DFT results

[LDA] bismuth selenide (Bi₂Se₃) (P2₁/m, no. 11) (remark: doubtful: it includes the strain energy of another functional's geometry): formation energy = -0.34 eV/atom; vs experiment: Bi2Se3 (R-3m): formation enthalpy -139.95 kJ/mol
[HSE06] InAlB₂P₄ (Pmm2, no. 25): volume = 16.7 Å³/atom
[LC-ωPBE] KAlSe2 (R-3m): calculated band gap = 7.53 eV
[MEAM (force field)] rocksalt aluminum nitride, +1.6% strain along [111], no Poisson relaxation: energy relative to the unstrained cell = 4.232 meV/atom, uniaxial stress, positive in tension = 9.760 GPa
[B3LYP] defect chalcopyrite manganese gallium selenide, (001) biaxial strain, ε = -1.2%: net magnetic moment = 0.71 μB/atom
[PBEsol] LiLuRuH₆ (F4̄3m, no. 216): bulk modulus = 80 GPa
[HSE03] Zr₂Zn₂Sn (Cmmm, no. 65): calculated band gap = 0.00 eV
[HSE06] RbMgBi (P4/nmm, no. 129), (110) biaxial strain, ε = -2.25% (remark: without LO-TO splitting): highest zone-center phonon frequency = 250 cm-1
[PET-OMat-S (machine-learned potential)] ScRuCo2C (P4/mmm), -1% biaxial strain in the (001) plane (remark: without LO-TO splitting): highest zone-center phonon frequency = 579 cm-1
[r2SCAN] YScF₆ (Fm3̄m, no. 225): calculated smallest direct gap = 7.583 eV
[LDA] Rb₄Br₂IClF₄ (Amm2, no. 38): volume = 24.6 Å³/atom
[r2SCAN] CsK2SbO4 (I-42m), at 5 GPa: lowest optical phonon at the zone centre (negative if imaginary) = 72.87 cm⁻¹, mean electronic relative permittivity = 2.827, long-wavelength refractive index (mean over directions) = 1.681, birefringence (extraordinary less ordinary index) = -0.010
[SevenNet-0 (machine-learned potential)] Ti2NiB2 (Cmmm): bulk modulus = 241 GPa
[PET-OMat-S (machine-learned potential)] Al₆PAs₃Sb₂ (P3m1, no. 156): lowest optical phonon at the zone centre (negative if imaginary) = 35.19 cm⁻¹, mean lattice thermal conductivity at 300 K = 22.96 W/(m K), lattice thermal conductivity across the c axis at 300 K = 27.32 W/(m K), lattice thermal conductivity along the c axis at 300 K = 14.23 W/(m K), mean lattice thermal conductivity at 300 K with a single isotope of each element = 23.18 W/(m K)
[r2SCAN] Sr3GeO (Imma), on the lattice of Ba3GeO: lowest optical phonon at the zone centre (negative if imaginary) = 18.97 cm⁻¹
[r2SCAN+rVV10] Zn₅NiO₆ (C2/m, no. 12): hole mass (harmonic mean over directions) = 1.036 m_e, largest spin moment on one atom = 1.658 μB
[PBEsol] SrMgSn₂Al (I4̄m2, no. 119): resistivity times mean free path, ρλ (along c) = 12.62 10⁻¹⁶ Ω m²
[r2SCAN+rVV10] In₂Ga₂Se₃Te (Cm, no. 8), +2% biaxial strain parallel to (100), zero out-of-plane strain: energy relative to the unstrained cell = 7.090 meV/atom, mean in-plane stress, positive in tension = 1.912 GPa
[optB88-vdW] sodium yttrium sulfide (NaYS₂) (I4₁/amd, no. 141): formation energy = -2.10 eV/atom
[PET-OMAD-S+D3(BJ) (machine-learned potential)] GaBAs₂ (P3m1, no. 156), +2.4% biaxial strain parallel to (0001), zero out-of-plane strain: energy relative to the unstrained cell = 13.00 meV/atom, mean in-plane stress, positive in tension = 4.597 GPa
[optB86b-vdW] ordered CdS₀.₂₅Se₀.₇₅ (Pmmm, no. 47), in the Sn₄SSe₃ lattice: density of states within about 0.2 eV of the Fermi level = 0.361 states/eV per atom
[PBEsol] Ba₂AuBi (Fm3̄m, no. 225) (remark: without LO-TO splitting): highest zone-center phonon frequency = 86 cm-1
[rVV10] SbAs₃O₂S₄ (Cm, no. 8): volume = 20.4 Å³/atom
[PBEsol] Be₂Hg₅Te₇ (R3m, no. 160): formation energy = -0.13 eV/atom
[HSE06] Cu₂Ga₂Se₃Te (C2, no. 5): volume = 23.5 Å³/atom
[LAK] Sc3SnC (Pm-3m): density of states within about 0.2 eV of the Fermi level = 0.474 states/eV per atom
[LDA] Ge7C (Cm) (remark: without LO-TO splitting): highest zone-center phonon frequency = 632 cm-1
[HSE06] Hg₂Mg₃ZnS₆ (Cm, no. 8): density = 4.349 g/cm³, mean distance to the nearest neighbour = 2.439 Å, lattice constant a = 19.80 Å, lattice constant b = 4.049 Å, lattice constant c = 7.022 Å, β of the conventional cell = 96.80 °
[HSE06+D3] HfRuI6 (P-31m), -1.5% biaxial strain in the (0001) plane: strain normal to the (0001) plane = 0.252 %
[rVV10] ZrMoSe3Te (P3m1): lowest optical phonon at the zone centre (negative if imaginary) = 19.64 cm⁻¹
[r2SCAN] ScCa₂BiO₆ (R3, no. 146), applied [0001]–[112̄0] shear of +3.38% (remark: without LO-TO splitting): highest zone-center phonon frequency = 676 cm-1
[r2SCAN-L] TiZn2Sn (P4/mmm): volume = 16.7 Å³/atom